DFT results

At the r2SCAN+rVV10 level, monoclinic Sr₂Bi₂O₂Te₃ [C2/m] (T/K = 600) shows a lattice thermal conductivity within one 100 nm grain (a) of 0.42 W/(m K), a lattice thermal conductivity within one 100 nm grain (b) of 1.1 W/(m K) and a lattice thermal conductivity within one 100 nm grain (c) of 0.49 W/(m K).
According to r²SCAN, Y3NS3 [Pnma] (at 600 K) has a lattice thermal conductivity within one 100 nm grain (a) of 1.0 W/(m K), a lattice thermal conductivity within one 100 nm grain (b) of 2.5 W/(m K) and a lattice thermal conductivity within one 100 nm grain (c) of 0.90 W/(m K).